HSE06 ΔSCF on r2SCAN+rVV10 geometries predicts that a C atom (bonded to 2 H, C and S) of intact adsorbed EtSH on amorphous Al2O3 with 7.2 OH groups/nm² (coverage 0.90 per nm²) (remark: its lab check passed, but had no case like this; one small patch, and a learned potential made the glass; the surface is metastable, as it has a lower form) has a core-level C 1s binding energy (from the vacuum level of the adsorbate-free surface, calibrated to one measured line) of 291.33 eV.
RPBE ΔSCF on r2SCAN+rVV10 geometries gives a C atom (in C4F2; bonded to C, and to N and 2 Ta of the surface) of reacted hexafluorobutadiene (split into C4F2 (on N and Ta) and 4 × F (on Ta)) on clean, distorted cubic TaN(100) surface (coverage 0.65 per nm²) (remark: its lab check passed, but had no case like this; the thin slab distorts; the surface is metastable, as it has a lower form; the slab is probably too thin, so it may be 0.4 eV off; other products may be lower) a core-level C 1s binding energy (from the Fermi level, calibrated to one measured line) of 284.28 eV.